DFT (r2SCAN) gives Li4InAsO6 (C2) a distance to the convex hull of 89 meV/atom, a crystal binding energy relative to isolated atoms of 4.34 eV atom⁻¹ and a crystal density of 4.62 g/cc. DD-RSH-CAM predicts that Si on Ga's site in CuGa3As2Se2 (P-4m2) (site 1d at 0 0 0.5) has a (0/+1) CTL above the VBM of 1.29 eV and a (0/+1) CTL below the CBM of 0.00 eV. DFT (r2SCAN) predicts that B4NiTm(010) surface (Pbam) (terminated by 2 B, with Tm beneath) has an out-of-plane displacement of outer boron atoms (positive away from the slab centre) of -0.06 angstrom. hybrid DFT (HSE06) predicts that B vacancy in Cu2AlBSe4 (I-4) has a (-2/-1) CTL above the VBM of 0.99 eV, a (-2/-1) CTL below the CBM of 1.65 eV, a (-3/-2) CTL above the VBM of 1.42 eV and a (-3/-2) CTL below the CBM of 1.21 eV. r2SCAN+rVV10 predicts that HfP2S6 (R3) has a monolayer electron affinity of 4.29 eV, a layer thickness between outermost atomic planes of 3.30 angstrom, a layer strain upon isolation from the bulk of 0.3 %, a repeat distance per layer in the bulk of 6.46 angstrom and a distance of closest approach between atoms of different layers of 3.72 angstrom. hybrid DFT (HSE06) gives a pair made of a substitutional Al impurity at the Sn site and a substitutional Ga impurity at the Sn site (Al_{Sn}–Ga_{Sn}) in rutile O2Sn (P42/mnm) (remark: the host may rearrange around Al_Sn–Ga_Sn(+1); a lower state of Al_Sn–Ga_Sn(+1) may be missing) a binding energy (E_F at the VBM, positive means attraction) of 0.90 eV. r2SCAN+rVV10 with HSE06 band edges predicts that a Sb-on-As antisite defect (Sb_{As}) in AsOSbSr4 (I4mm) (under the most favorable growth conditions for the defect) has a formation energy in the 0 charge state with the Fermi level at the valence band maximum of 0.09 eV. hybrid DFT (HSE06) gives CdHg2MgSe4(110) surface (I-42m) (Hg2Se2-terminated, with MgCdSe2 beneath, from the bulk band edges) an E_vac − E_VBM of 6.34 eV. DFT (r2SCAN) gives the (001) surface of Sr2Cu2CoO2Se2 (I4/mmm) (ending in half a plane of Cu over Se) an offset of the empty surface band minimum below the bulk CBM of 0.12 eV and a mean of the two principal surface stresses (tension positive) of 0.1 N/m. hybrid DFT (HSE06) predicts that the (10-11) surface of TlSbTe2 (R-3m) (ending in half a plane of Sb over Te, from the bulk band edges) has an E_vac − E_CBM of 4.02 eV. r2SCAN with HSE06 band edges gives a substitutional Al impurity at the Ge site (Al_{Ge}) in Ge3O8Si (P3221) (Wyckoff site 3a, x = 0.27, y = 0, z = 2/3) (remark: further charges may be stable) a zero-phonon line for electron capture in charge state 0 of 3.56 eV, a relaxation energy E_rel (electron capture, initial charge 0) of 1.33 eV, a mean phonon energy E_ph for capture of an electron by the 0 charge state of 83 meV, a lower-bound estimate of the Huang–Rhys parameter S for electron trapping in charge state 0 of 16.0, a classical barrier for nonradiative electron capture in the 0 charge state of 0.94 eV and a luminescence peak if a centre of charge 0 captures an electron radiatively of 2.23 eV. r2SCAN+U predicts that the (10-2) surface of Ti3NbO8 (P2/m) (ending in O over O and Ti3NbO4) has a specific surface energy of 0.67 J/m^2.